Calculated properties

compound; space group; system; theory; N↑ − N↓ in the atom's Voronoi cell [electrons]; local s-channel spin population (PAW-sphere projection) [electrons]; integrated p spin density inside the atomic PAW sphere [electrons]; d-orbital spin population in the atom's PAW sphere [electrons]
diamond cubic Si; Fd-3m; N on Si's site next to Zn on Si's site, charge 0, spin 1/2, about Cs symmetry, nucleus: Si with 3 Si at 2.32 to 2.36 Å and 1 Zn at 2.48 Å, with the most spin, mean of 2 alike; DFT-HSE06; 0.183; 0.011; 0.074; 0.002